Calculations on a kink in the [11̄1]-directed step bounding the (110) terrace of Al1 Ni1 (Pm3̄m, No. 221) (unreconstructed vicinal (6 5 2̄) surface, kink spacing 8.3 Å, terrace width 7.7 Å, kink short by 0.5 Al atoms relative to bulk and terraces, Al atom with 9 neighbours within 2.98 Å) with DFT (PBEsol) yield an outward displacement from the bulk position normal to the vicinal surface of 0.04 Å and an average bond length change relative to bulk of 0.3 %.